Simulation summary

With DFT-PBE, we obtain for Na2TaBiO6 [P4/mmm, #123] (+2% uniaxial strain along [100], other dimensions held) an average nearest-neighbor distance of 2.175 Å, a shortest center-to-vertex distance in the Bi coordination polyhedron of 2.040 Å and a maximum first-shell Bi–neighbour separation r_max of 2.136 Å.
Calculations on 3R-indium monoselenide (+2.25% uniaxial strain along [11-20], other dimensions held) with PET-MAD-S 1.6+D3(BJ) (machine-learned potential) (remark: without LO-TO splitting) yield a highest-frequency Γ mode without LO–TO splitting of 228 1/cm. In the lab, unstrained InSe (γ (3R), R3m) shows a highest zone-centre phonon of 225 cm⁻¹ (single crystal, A1 nonpolar mode, Raman scattering).
Calculations on potassium tetrafluorochlorate (KClF4) [I4/mcm, #140] with DFT-PBEsol yield a compression modulus of 21 GPa.
Calculations on SnGeSi2O8 [Cmmm] with DFT-PBE yield a formation energy per atom of -2.0 eV per atom.
With optB86b-vdW, we obtain for Nb4VN5 [I4/mmm, #139] an average DOS within approximately ±0.2 eV of the Fermi level of 0.562 states/eV per atom, a spin polarisation of the electronic states near the Fermi level of 17.63 % and a largest on-site spin moment of 1.010 μ_B.
Calculations on Y2MgZrO6 [P2_1/c, #14] with DFT-PBE yield a computed direct gap Eg,dir of 3.875 eV.
Calculations on CuCoOSe [R3m, #160] (on the lattice of PdCoOSe) with vdW-DF-C09 (remark: doubtful) yield an average Fermi velocity of 1.410 10⁵ m/s.
Calculations on trigonal selenium (+2.25% shear strain between [1-100] and [0001]) with PBE+D3(BJ) yield a lowest optical phonon frequency at Γ (imaginary shown as negative) of 126.3 1/cm.